Simulation summary

pristine (1̄11) facet of m-HfO₂, surface Hf atom (bonded to 6 O, and to N of the adsorbate; 1.3 Å below the adsorbate-free surface's top heavy atom; one of 3 alike) beside the adsorbed product of the step ZrCp(NMe2)3 → Zr(C5H5)(NMe2)2* + NMe2*, at a coverage of 0.76/nm²
functional: PBEsol ΔSCF on r2SCAN+rVV10 geometries
remark: its lab check passed, but had no case like this; the product may have lower forms; less sure for a transition metal in a compound
binding energy offset of the hafnium 4f7/2 photoemission peak from the substrate's own peak: -0.04 eV